Computed values

* TaTe₃ in P2₁/m, No. 11: DFT-HSE06 calculated E_gap 0.00 eV
* LaUMoO6 in P-31c: DFT-HSE06 calculated E_gap 1.65 eV
* Ba₂LaF₈ in Immm, No. 71: DFT-r2SCAN calculated E_gap 0.00 eV
* Hf₃V₄P₄ in Immm, No. 71: DFT-r2SCAN calculated E_gap 0.00 eV
* TlAgThCl₆ in P3̄1c, No. 163: DFT-HSE06 calculated E_gap 4.79 eV
* Ag2HgGeTe2S2 in Fmm2: DFT-HSE06 calculated E_gap 0.40 eV
* Fe₂TiO₄ in C2/c, No. 15: DFT-HSE06 calculated E_gap 1.24 eV [experiment: Fe2TiO4 (Fd-3m): band gap 2.12 eV]
* SmEuCuS3 in Pnma: DFT-HSE06 (remark: 4f levels left out) calculated E_gap 1.38 eV